hcp Co (P63/mmc), +1.2% biaxial strain in the (0001) plane; PBEsol; out-of-plane strain normal to (0001) -0.658 %
Ta (Fm-3m); vdW-DF (remark: doubtful: the cell is unstable against strain in DFT); elastic stiffness constant C11 110.8 GPa; elastic stiffness constant C12 237.2 GPa; elastic stiffness constant C44 54.76 GPa